Relaxed structures from a DFT study of CH3OH adsorbed on Ru(0001) precovered with 11.8 F per nm²

They can include metastable forms and reference structures, such as a clean host or a free molecule. Learned potentials proposed many of the starting structures, and made any amorphous part.

A slab (CF12H4ORu64), relaxed in rev-vdW-DF2 with the first 32 atoms held:
82
Lattice="10.8425 0 0 -5.4212 9.3898 0 0 0 22.5" pbc="T T F"
Ru 0 1.565 6
Ru 2.711 1.565 6
Ru 5.421 1.565 6
Ru 8.132 1.565 6
Ru -1.355 3.912 6
Ru 1.355 3.912 6
Ru 4.066 3.912 6
Ru 6.777 3.912 6
Ru -2.711 6.26 6
Ru 0 6.26 6
Ru 2.711 6.26 6
Ru 5.421 6.26 6
Ru -4.066 8.607 6
Ru -1.355 8.607 6
Ru 1.355 8.607 6
Ru 4.066 8.607 6
Ru 1.355 0.783 8.138
Ru 4.066 0.783 8.138
Ru 6.777 0.783 8.138
Ru 9.487 0.783 8.138
Ru 0 3.13 8.138
Ru 2.711 3.13 8.138
Ru 5.421 3.13 8.138
Ru 8.132 3.13 8.138
Ru -1.355 5.477 8.138
Ru 1.355 5.477 8.138
Ru 4.066 5.477 8.138
Ru 6.777 5.477 8.138
Ru -2.711 7.825 8.138
Ru 0 7.825 8.138
Ru 2.711 7.825 8.138
Ru 5.421 7.825 8.138
Ru 0.002 1.56 10.27
Ru 2.708 1.56 10.289
Ru 5.421 1.56 10.283
Ru 8.14 1.56 10.294
Ru -1.348 3.91 10.277
Ru 1.355 3.914 10.274
Ru 4.066 3.914 10.273
Ru 6.781 3.913 10.282
Ru -2.706 6.257 10.269
Ru 0.004 6.256 10.28
Ru 2.713 6.258 10.273
Ru 5.427 6.262 10.296
Ru -4.068 8.604 10.277
Ru -1.352 8.606 10.271
Ru 1.359 8.603 10.275
Ru 4.073 8.605 10.276
Ru 1.355 0.776 12.328
Ru 4.069 0.772 12.338
Ru 6.776 0.78 12.322
Ru 9.488 0.782 12.338
Ru 0.009 3.119 12.332
Ru 2.714 3.124 12.314
Ru 5.42 3.13 12.323
Ru 8.137 3.133 12.324
Ru -1.405 5.449 12.326
Ru 1.423 5.442 12.338
Ru 4.054 5.477 12.328
Ru 6.794 5.481 12.329
Ru -2.705 7.821 12.319
Ru 2.714 7.832 12.324
Ru -0.003 7.881 12.321
Ru 5.413 7.826 12.358
F 0.02 6.239 13.804
F 3.875 2.27 13.934
F 6.884 2.28 13.918
F 5.436 4.883 13.94
F -0.04 9.267 13.942
F -2.601 4.778 13.95
F 2.645 4.863 13.97
F 9.379 0.849 14.235
F 0.028 3.266 14.223
F -2.538 7.747 14.222
F 2.53 7.788 14.221
F 1.407 0.74 14.278
O 5.596 7.926 14.422
H -4.741 8.772 14.63
H 4.375 6.512 15.332
C 4.97 7.381 15.618
H 4.329 8.152 16.06
H 5.781 7.083 16.296

A slab (CF12H4ORu64), relaxed in rev-vdW-DF2 with the first 32 atoms held:
82
Lattice="10.8425 0 0 -5.4212 9.3898 0 0 0 22.5" pbc="T T F"
Ru 0 1.565 6
Ru 2.711 1.565 6
Ru 5.421 1.565 6
Ru 8.132 1.565 6
Ru -1.355 3.912 6
Ru 1.355 3.912 6
Ru 4.066 3.912 6
Ru 6.777 3.912 6
Ru -2.711 6.26 6
Ru 0 6.26 6
Ru 2.711 6.26 6
Ru 5.421 6.26 6
Ru -4.066 8.607 6
Ru -1.355 8.607 6
Ru 1.355 8.607 6
Ru 4.066 8.607 6
Ru 1.355 0.783 8.138
Ru 4.066 0.783 8.138
Ru 6.777 0.783 8.138
Ru 9.487 0.783 8.138
Ru 0 3.13 8.138
Ru 2.711 3.13 8.138
Ru 5.421 3.13 8.138
Ru 8.132 3.13 8.138
Ru -1.355 5.477 8.138
Ru 1.355 5.477 8.138
Ru 4.066 5.477 8.138
Ru 6.777 5.477 8.138
Ru -2.711 7.825 8.138
Ru 0 7.825 8.138
Ru 2.711 7.825 8.138
Ru 5.421 7.825 8.138
Ru 0.007 1.564 10.277
Ru 2.711 1.567 10.274
Ru 5.422 1.565 10.273
Ru 8.135 1.566 10.279
Ru -1.351 3.911 10.27
Ru 1.359 3.91 10.28
Ru 4.067 3.913 10.275
Ru 6.782 3.917 10.296
Ru -2.711 6.258 10.278
Ru 0.004 6.259 10.272
Ru 2.715 6.256 10.277
Ru 5.428 6.258 10.275
Ru -4.063 8.603 10.269
Ru -1.356 8.604 10.291
Ru 1.355 8.601 10.283
Ru 4.074 8.604 10.292
Ru 1.363 0.774 12.33
Ru 4.069 0.783 12.321
Ru 6.78 0.788 12.323
Ru 9.491 0.786 12.319
Ru -0.048 3.104 12.326
Ru 2.776 3.095 12.338
Ru 5.41 3.132 12.32
Ru 8.154 3.135 12.324
Ru -1.354 5.474 12.322
Ru 1.353 5.535 12.325
Ru 4.076 5.483 12.329
Ru -2.711 7.821 12.327
Ru 0.005 7.816 12.344
Ru 2.714 7.825 12.323
Ru 5.42 7.83 12.334
Ru 6.776 5.478 12.358
F 1.379 3.902 13.808
F 6.782 2.449 13.925
F 1.317 6.915 13.945
F -0.225 9.279 13.94
F 2.822 9.32 13.919
F -1.263 2.46 13.953
F 3.989 2.483 13.964
F 1.379 0.926 14.221
F -1.222 5.395 14.231
F 3.948 5.415 14.231
F 5.301 7.917 14.226
F -2.67 7.794 14.279
O 6.858 5.657 14.418
H -3.437 6.475 14.632
H 5.755 4.201 15.395
C 6.636 4.819 15.583
H 7.527 4.204 15.764
H 6.442 5.494 16.427

A slab (CF12H4ORu64), relaxed in rev-vdW-DF2 with the first 32 atoms held:
82
Lattice="10.8425 0 0 -5.4212 9.3898 0 0 0 22.5" pbc="T T F"
Ru 0 1.565 6
Ru 2.711 1.565 6
Ru 5.421 1.565 6
Ru 8.132 1.565 6
Ru -1.355 3.912 6
Ru 1.355 3.912 6
Ru 4.066 3.912 6
Ru 6.777 3.912 6
Ru -2.711 6.26 6
Ru 0 6.26 6
Ru 2.711 6.26 6
Ru 5.421 6.26 6
Ru -4.066 8.607 6
Ru -1.355 8.607 6
Ru 1.355 8.607 6
Ru 4.066 8.607 6
Ru 1.355 0.783 8.138
Ru 4.066 0.783 8.138
Ru 6.777 0.783 8.138
Ru 9.487 0.783 8.138
Ru 0 3.13 8.138
Ru 2.711 3.13 8.138
Ru 5.421 3.13 8.138
Ru 8.132 3.13 8.138
Ru -1.355 5.477 8.138
Ru 1.355 5.477 8.138
Ru 4.066 5.477 8.138
Ru 6.777 5.477 8.138
Ru -2.711 7.825 8.138
Ru 0 7.825 8.138
Ru 2.711 7.825 8.138
Ru 5.421 7.825 8.138
Ru -0.009 1.562 10.296
Ru 2.707 1.563 10.285
Ru 5.428 1.567 10.27
Ru 8.147 1.567 10.296
Ru -1.347 3.91 10.287
Ru 1.36 3.912 10.263
Ru 4.077 3.921 10.27
Ru 6.786 3.91 10.268
Ru -2.712 6.261 10.285
Ru 0.012 6.268 10.272
Ru 2.729 6.261 10.269
Ru 5.43 6.257 10.297
Ru -4.063 8.609 10.297
Ru -1.356 8.614 10.274
Ru 1.362 8.617 10.27
Ru 4.075 8.603 10.271
Ru 4.094 0.786 12.331
Ru 6.71 0.758 12.332
Ru 2.744 3.137 12.305
Ru 5.428 3.143 12.316
Ru 8.129 3.21 12.347
Ru 6.802 5.442 12.336
Ru -1.327 5.489 12.287
Ru 1.343 5.453 12.29
Ru -2.698 7.835 12.327
Ru -0.01 7.822 12.303
Ru 2.663 7.788 12.311
Ru 9.518 0.696 12.355
Ru 1.365 0.821 12.361
Ru 0.056 3.164 12.369
Ru 4.058 5.485 12.351
Ru 5.379 7.862 12.37
F 8.154 1.602 13.809
F 2.672 0.121 13.928
F 6.677 6.965 13.903
F -1.207 7.056 13.93
F 5.484 0.238 13.966
F 0.449 1.948 13.983
F 7.992 4.524 13.988
F 0.381 4.719 13.988
F 4.816 8.955 14.044
F 5.544 3.107 14.226
F 2.384 7.769 14.212
F 2.803 3.111 14.265
O 3.844 5.349 14.421
H 3.524 4.41 14.613
H 4.559 7.017 15.416
C 4.506 5.938 15.574
H 5.505 5.497 15.691
H 3.876 5.719 16.445

A slab (CF12H4ORu64), relaxed in rev-vdW-DF2 with the first 32 atoms held:
82
Lattice="10.8425 0 0 -5.4212 9.3898 0 0 0 22.5" pbc="T T F"
Ru 0 1.565 6
Ru 2.711 1.565 6
Ru 5.421 1.565 6
Ru 8.132 1.565 6
Ru -1.355 3.912 6
Ru 1.355 3.912 6
Ru 4.066 3.912 6
Ru 6.777 3.912 6
Ru -2.711 6.26 6
Ru 0 6.26 6
Ru 2.711 6.26 6
Ru 5.421 6.26 6
Ru -4.066 8.607 6
Ru -1.355 8.607 6
Ru 1.355 8.607 6
Ru 4.066 8.607 6
Ru 1.355 0.783 8.138
Ru 4.066 0.783 8.138
Ru 6.777 0.783 8.138
Ru 9.487 0.783 8.138
Ru 0 3.13 8.138
Ru 2.711 3.13 8.138
Ru 5.421 3.13 8.138
Ru 8.132 3.13 8.138
Ru -1.355 5.477 8.138
Ru 1.355 5.477 8.138
Ru 4.066 5.477 8.138
Ru 6.777 5.477 8.138
Ru -2.711 7.825 8.138
Ru 0 7.825 8.138
Ru 2.711 7.825 8.138
Ru 5.421 7.825 8.138
Ru -0.002 1.582 10.268
Ru 2.721 1.565 10.275
Ru 5.414 1.564 10.283
Ru 8.131 1.564 10.281
Ru -1.35 3.916 10.271
Ru 1.356 3.915 10.268
Ru 4.067 3.91 10.276
Ru 6.779 3.907 10.283
Ru 0.003 6.249 10.269
Ru -2.706 6.26 10.297
Ru 2.707 6.255 10.294
Ru 5.419 6.254 10.281
Ru -4.056 8.602 10.271
Ru -1.353 8.608 10.281
Ru 1.361 8.614 10.271
Ru 4.068 8.611 10.276
Ru 4.022 0.741 12.345
Ru 1.303 0.781 12.278
Ru 6.817 0.759 12.342
Ru 9.505 0.789 12.331
Ru 0.001 3.139 12.34
Ru 2.707 3.107 12.328
Ru 8.138 3.138 12.333
Ru 5.418 3.178 12.334
Ru -1.352 5.485 12.344
Ru 1.359 5.47 12.345
Ru 4.074 5.46 12.336
Ru 6.777 5.475 12.322
Ru 0.033 7.809 12.305
Ru 2.719 7.837 12.316
Ru 5.432 7.823 12.312
Ru -2.704 7.851 12.344
F 8.079 0.128 13.943
F 5.51 1.612 13.862
F 5.369 4.575 13.947
F -3.978 6.996 13.933
F 3.938 7.006 13.914
F 0.154 0.252 13.965
F 0.003 3.021 14.225
F 2.847 3.016 14.23
F 8.012 3.084 14.221
F 1.486 5.53 14.226
F -1.473 5.59 14.23
F 0.119 7.938 14.283
O -2.014 9.092 14.255
H -1.146 8.595 14.502
H 2.12 1.038 15.223
C 2.723 0.161 15.473
H -3.323 8.726 15.836
H 3.5 0.433 16.197
